DFT results

r2SCAN+rVV10 predicts that BiSBr [Pnma] has a calculated Kane energy E_P of the lowest direct interband transition of 0.02 eV and a calculated energy of the absorption threshold above the fundamental gap of 0.12 eV.
In the lab, Zr2Rh (I4/mcm) shows a superconducting temperature of 11.3 K (33 at% Rh). anisotropic Eliashberg theory in PBEsol predicts that Zr2Rh [I4/mcm] has a superconducting transition temperature from anisotropic Eliashberg theory of 14.9 K.
r2SCAN+rVV10, from the optical spectrum gives orthorhombic Y3ReB7 [Cmcm] a Drude plasma frequency of 1.83 eV.
HSE06 gives monoclinic LiTaOCl4 [C2/m] a calculated minimum direct band gap of 3.87 eV.
a learned potential, Reuss's bound at 300 K, on a structure that the potential relaxed and DFT didn't predicts that cubic Tl2Sr2O3 [I213] has a Reuss bulk modulus at 300 K from a machine-learning interatomic potential of 58.8 GPa.
r2SCAN predicts that tetragonal Ga4AlGeSb4 [I-4] has a magnetic moment per atom of 0.00 μB/atom.
r2SCAN gives orthorhombic Ca2Pt3 [Immm] an average volume per atom of 20.8 Å³/atom.
HSE06 predicts that monoclinic Rb2BaHg2F4 [C2/m] has a calculated E_gap of 2.17 eV.
r2SCAN predicts that orthorhombic YNbCo2Ge2Si2 [Immm] has an enthalpy of formation of -0.51 eV/atom.
r2SCAN predicts that Cd2SiO4 [Fddd] has an effective hole mass m_h* along the direction of largest mass of 4.18 m0, an energy separation between the highest and second-highest valence bands at the VBM k-point of 0.12 eV, a smallest splitting between the lowest and next conduction bands near the conduction band minimum of 3.57 eV, a smallest energy separation to the next band among states near the valence band maximum of 0.00 eV, an energy separation between the CBM and the opposite-spin conduction band edge of 0.00 eV and a depth of the highest opposite-spin valence state below the valence band maximum of 0.00 eV.
a learned potential, harmonic, on a structure that the potential relaxed and DFT didn't predicts that orthorhombic CsCaSbTe3 [Cmcm] (element: Cs) has a wavenumber of the lowest-lying q = 0 optical phonon computed with an ML potential (negative for an unstable mode) of 19 1/cm, a highest Γ-point phonon frequency without LO-TO splitting (machine-learning potential) of 223 1/cm, a phonon ω_min over cell-doubling q (ML potential, < 0 if imaginary) of -19 1/cm, an imaginary soft-mode frequency from an ML potential (most negative value, 0 if none) of -19 1/cm and a maximum phonon frequency (machine-learning potential) of 230 1/cm.
r2SCAN+rVV10 gives tetragonal NaAlSiTe4 [I-4] an enthalpy of formation of -0.49 eV/atom.